orthorhombic gallium aluminum arsenide (Ga2AlAs3) (space group No. 44), +0.75% biaxial strain in the (001) plane; DFT-PBE; strain energy 0.886 meV atom⁻¹; ⟨σ∥⟩ (tension positive) 0.783 GPa
Pt (space group Fm-3m), -0.5% biaxial strain in the (001) plane; MEAM (force field); strain energy 0.612 meV atom⁻¹; ⟨σ∥⟩ (tension positive) -1.323 GPa
cubic CsTlCl3 (cesium thallium trichloride) (space group No. 225), -1% uniaxial strain along [110]; DFT-r2SCAN; strain energy 0.169 meV atom⁻¹; uniaxial tensile stress (negative in compression) -0.123 GPa
orthorhombic Pb3GeSn2 (space group No. 44), +4.5% shear strain between [100] and [010]; PET-OMAD-S (machine-learned potential); strain energy 1.968 meV atom⁻¹; shear stress 0.385 GPa
rhombohedral Co3NiAl4 intermetallic (space group No. 146), -1.5% uniaxial strain along [11-20]; CHGNet 0.3.0 (machine-learned potential); strain energy 1.064 meV atom⁻¹; uniaxial tensile stress (negative in compression) -1.925 GPa
rhombohedral ordered Ge0.7Si0.3 (space group No. 160), -1.6% biaxial strain in the (10-10) plane; DFT-PBE; strain energy 6.046 meV atom⁻¹; ⟨σ∥⟩ (tension positive) -2.694 GPa
Al4SbP3 (space group P-43m), +2% uniaxial strain along [001], other dimensions held; AM05; strain energy 3.036 meV atom⁻¹; uniaxial tensile stress (negative in compression) 2.206 GPa
TiN (titanium(III) nitride), +0.5% uniaxial strain along [001]; MEAM (force field); strain energy 0.413 meV atom⁻¹; uniaxial tensile stress (negative in compression) 2.734 GPa
monoclinic ordered Cd0.5Zn0.5Cl2 (space group No. 12), +1.5% shear strain between [010] and [001]; PBEsol+D3(BJ); strain energy 0.357 meV atom⁻¹; shear stress 0.348 GPa
tetragonal ordered GaP0.5As0.5 (space group No. 115), -0.5% biaxial strain in the (100) plane; GFN1-xTB (tight binding); strain energy 0.412 meV atom⁻¹; ⟨σ∥⟩ (tension positive) -0.595 GPa
monoclinic ordered Sn0.25Ge0.75Se (space group No. 12), -0.5% biaxial strain in the (001) plane; PET-OMat-S (machine-learned potential); strain energy 0.369 meV atom⁻¹; ⟨σ∥⟩ (tension positive) -0.497 GPa
monoclinic vanadium niobium tantalum oxide (VNb2TaO8) (space group No. 6), +4.5% shear strain between [010] and [100]; MACE-MPA-0 (machine-learned potential); strain energy 4.905 meV atom⁻¹; shear stress 2.909 GPa